- Pca2_1 ZrO₂ (010) slab in vacuum (6 cation layers), polar axis ∥ c, 2 O_ads (peroxide)/27 Å² on each face: r2SCAN+rVV10 (remark: not checked against measurements; the k-mesh can miss a band edge) ionisation energy (mean of both faces) 7.95 eV, electron affinity (mean of both faces) 4.87 eV, computed band gap (counting any surface states) 3.08 eV
- freestanding HfO₂ membrane with (111) faces and 5 cation layers, derived from the monoclinic P21/c polymorph, HCl coverage of 1 per 49 Å² on each side: one-shot HSE06 on r2SCAN+rVV10 orbitals and geometries (remark: this method missed its lab check; sensitive to the arrangement of H; the k-mesh can miss a band edge) ionisation energy (from the bulk band edge, mean of both faces) 8.86 eV
- a free-standing (111) film of 5 cation layers cut from polar orthorhombic (Pca21) Hf0.5Zr0.5O2, polar axis c, Hf and Zr in alternate planes, with 4 HF taken up on each face per 45 Å² cell: r2SCAN+rVV10 (remark: the same calculation in HSE06 missed its lab check; some molecules are loosely bound and turn easily; sensitive to the arrangement of H; the k-mesh can miss a band edge) ionisation energy (from the bulk band edge, polarization's positive face) 5.66 eV, ionisation energy (from the bulk band edge, polarization's negative face) 8.90 eV